Calculated properties

Formula; System; Functional; Result
Ni(acac) adsorbed on Si-terminated NiSi2(111); acac: acetylacetonate; rev-vdW-DF2; "shortest interfacial Ni–Si bond, adsorbate Ni to surface Si 2.28 Å; nearest-neighbour distance from adsorbate Ni to surface Ni 2.61 Å; shortest interfacial C–Si bond, adsorbate C to surface Si 2.43 Å; shortest interfacial O–Si bond, adsorbate O to surface Si 1.68 Å; d(Ni–C) in the adsorbate 2.08 Å; largest C-C bond length inside the adsorbate 1.52 Å"
Ni(CH2CHCH2)Cp adsorbed on Ni/Si-terminated NiSi(010) (axes b < a < c); -; rev-vdW-DF2; "shortest interfacial Ni–Si bond, adsorbate Ni to surface Si 2.29 Å; shortest interfacial C–Si bond, adsorbate C to surface Si 1.92 Å; longest Ni-C bond length in the adsorbate 2.18 Å; largest C-C bond length inside the adsorbate 1.51 Å"